DFT results

Calculations on the (Al(Si)–Ge(Si)) defect complex in 4H-carborundum [P63mc] (4H polytype, charge 0, spin 1/2, on the hexagonal site of Si and the hexagonal site of Si, about C1 symmetry, nucleus: C with 2 Si at 1.84 to 1.85 Å, 1 Ge at 1.95 Å and 1 Al at 1.99 Å, 3.17 Å from the atom with the most spin) with PBEsol on HSE06 geometries (remark: probably depends on the cell's size) yield an isotropic ¹³C hyperfine coupling a of 7.32 MHz, an axial ¹³C hyperfine coupling b (A∥ = a + 2b) of 9.63 MHz and a net spin on the atom (in its Voronoi cell) of 0.096 electrons.